Simulation summary

* ScAlIn2O6 (Cm): MACE-MPA-0 (machine-learned potential) Poisson's ratio (Hill) 0.243, longitudinal acoustic velocity (polycrystalline average) 5.268 km s⁻¹, vt (polycrystal) 3.069 km s⁻¹, Debye temperature from elastic constants 431.3 K
* Sr2Ni2SiGe (Pmm2), Va_Si^0 defect, periodic cell with 24 atoms: GGA-PBE DOS within ~0.4 eV of EF 0.752 states/eV per atom
* Y3InP2N2 (P4/mmm): SCAN (remark: doubtful: it includes the strain energy of another functional's geometry) formation enthalpy -1.09 eV per atom
* LaGaO3, (100) film, around 8 angstroms thick, outermost oxygen swapped out for selenium: PBEsol+D3(BJ) ionization potential 5.82 eV